Simulation summary

MACE-MPA-0+D3(BJ) (machine-learned potential) gives Cu3YLa2O6 (space group C2/m, monoclinic) (remark: without LO-TO splitting) a highest zone-center phonon of 649 cm-1.
SevenNet-0 (machine-learned potential) predicts that MoTi4CN4 (space group Imm2, orthorhombic) (remark: without LO-TO splitting) has a highest zone-center phonon of 538 cm-1.
DFT-PBE gives ordered Sn0.5Si0.5O2 (space group F-43m, cubic) (remark: without LO-TO splitting) a highest zone-center phonon of 1061 cm-1.
PET-OMat-S (machine-learned potential) gives Zn3BeTe4 (space group P3m1, trigonal) (shear strain of +3.6% between the [1-100] and [0001] directions) (remark: without LO-TO splitting) a highest zone-center phonon of 449 cm-1.
EAM (force field) gives Ag3Pt (space group Pm-3m, cubic) ((001) biaxial strain, ε = +0.75%) (remark: without LO-TO splitting) a highest zone-center phonon of 192 cm-1.
CHGNet 0.3.0 (machine-learned potential) gives TaTiHf2O8 (space group P2, monoclinic) (remark: without LO-TO splitting) a highest zone-center phonon of 694 cm-1.
DFT-PBEsol gives ordered Hf0.5Ti0.5C (space group P4/mmm, tetragonal) (remark: without LO-TO splitting) a highest zone-center phonon of 660 cm-1.
SevenNet-0 (machine-learned potential) gives TiS2 (space group Fd-3m, cubic) (using the SnS2 cell parameters) (remark: without LO-TO splitting) a highest zone-center phonon of 301 cm-1.